W GB diffusion in fcc Rh (along the Σ7 (321)[1̄11] symmetric tilt GB)
functional: r²SCAN
remark: this method missed its lab check
E_seg relative to the most stable bulk Rh site (negative = bound): -0.03 eV

Hf diffusion along the coincidence interface of Rh(111) with Al-terminated α-Al2O3(0001), matched at 3:1 surface cells, rotated by 30°, Al2O3 strained by -2.2% and -2.2%
functional: RPBE
remark: the same calculation in r2SCAN missed its lab check; an idealized interface; the cell's two interfaces act on each other across the thin layer
E_seg relative to the most stable bulk Rh site (negative = bound): -1.15 eV